compound; case; theory; remark; result
Ar at the Σ9 (221)[1-10] symmetric tilt grain boundary in bcc Mo; one solute atom per 0.89 nm²; r2SCAN meta-GGA; this method missed its lab check; segregation energy at the preferred site with respect to the substitutional position in bulk Mo (negative = exothermic) -2.85 eV
fully OH-covered Si-face 4H-SiC(0001) surface (one OH on each surface Si); "band of the Si-O stretch of O bonded to Hf and Si (mixed with the Si-O stretch of OH bonded to Si; one mode per cell) at the reacting site after the step O-H* + HfCl4 → O-HfCl3* + HCl, cell area 1.0 nm²"; DFT (PBEsol); "an idealized termination; the product may have lower forms"; d_avg of the bonds involved in the stretching mode 1.634 angstrom